{"formula": "Au13Cu3", "sg": "Amm2, No. 38", "case": "Pt-for-Au substitution (Pt_Au) (site 4 of 7), 1-in-26 replacement", "xc": "DFT-r2SCAN", "cell length a [Å]": 7.937, "lattice constant b [Å]": 7.979, "c-axis lattice parameter [Å]": 8.322, "mean dopant–neighbour distance over the 12 closest atoms [Å]": 2.863, "change in cell volume per atom [%]": -0.456}
{"formula": "alpha-Al2O3", "sg": "R-3c", "case": "Mn substituting for Al, 1 in 16", "xc": "DFT-r2SCAN", "cell length a [Å]": 4.769, "c-axis lattice parameter [Å]": 13.03, "mean dopant–neighbour distance over the 6 closest atoms [Å]": 1.992, "change in cell volume per atom [%]": 1.227}
{"formula": "post-perovskite sodium zinc fluoride", "xc": "DFT-r2SCAN", "cell length a [Å]": 3.036, "lattice constant b [Å]": 9.998, "c-axis lattice parameter [Å]": 7.411}
{"formula": "La2Pt4Al3Si", "sg": "P-4m2, No. 115", "case": "Ni-for-Pt substitution (Ni_Pt) (site 1 of 3), 1-in-16 replacement", "xc": "DFT-r2SCAN", "cell length a [Å]": 4.334, "c-axis lattice parameter [Å]": 10.16, "mean dopant–neighbour distance over the 4 closest atoms [Å]": 2.454, "change in cell volume per atom [%]": -0.464}
{"formula": "Sr6RhGa2", "sg": "P31m", "case": "In substituting for Ga, 1 in 6", "xc": "DFT-r2SCAN", "cell length a [Å]": 8.993, "c-axis lattice parameter [Å]": 4.442, "mean dopant–neighbour distance over the 9 closest atoms [Å]": 3.550, "change in cell volume per atom [%]": 1.240}
{"formula": "TiNbCo4Al2", "sg": "P-4m2", "case": "Ag substituting for Ti, 1 in 4", "xc": "DFT-r2SCAN", "cell length a [Å]": 3.543, "c-axis lattice parameter [Å]": 8.051, "mean dopant–neighbour distance over the 12 closest atoms [Å]": 2.653, "change in cell volume per atom [%]": 0.314}
{"formula": "ordered W0.5Mo0.5STe", "sg": "P2_1/m, No. 11", "xc": "r²SCAN+D3(BJ)", "cell length a [Å]": 6.014, "lattice constant b [Å]": 3.251, "c-axis lattice parameter [Å]": 14.41}
{"formula": "RbCl2", "sg": "I4/mmm, No. 139", "case": "F-for-Cl substitution (F_Cl) (6-fold site), 1-in-20 replacement", "xc": "DFT-r2SCAN", "cell length a [Å]": 4.476, "c-axis lattice parameter [Å]": 20.52, "mean nearest-neighbor distance d_NN of the dopant site [Å]": 2.417, "change in cell volume per atom [%]": -2.923}
{"formula": "Ni3Ti-type TiPt3", "case": "Ir-for-Pt substitution (Ir_Pt) (site 2 of 2), 1-in-24 replacement", "xc": "DFT-PBEsol", "cell length a [Å]": 5.515, "c-axis lattice parameter [Å]": 8.980, "mean dopant–neighbour distance over the 12 closest atoms [Å]": 2.741, "change in cell volume per atom [%]": -0.253}
{"formula": "Ba2ZnAl2", "sg": "Immm", "xc": "DFT-PBEsol", "cell length a [Å]": 4.313, "lattice constant b [Å]": 6.844, "c-axis lattice parameter [Å]": 10.29, "density ρ [g cm⁻³]": 4.308, "average nearest-neighbor distance [Å]": 2.931, "shortest interatomic distance [Å]": 2.543}
{"formula": "ordered CsSrAs0.5Sb0.5", "sg": "P4mm, No. 99", "xc": "DFT-r2SCAN", "cell length a [Å]": 5.591, "c-axis lattice parameter [Å]": 8.627}
{"formula": "γ-CuMoO4", "sg": "P-1", "case": "In substituting for Cu (site 2 of 3), 1 in 6", "xc": "DFT-r2SCAN", "cell length a [Å]": 6.410, "lattice constant b [Å]": 7.939, "c-axis lattice parameter [Å]": 9.719, "mean dopant–neighbour distance over the 5 closest atoms [Å]": 2.090, "change in cell volume per atom [%]": 1.738}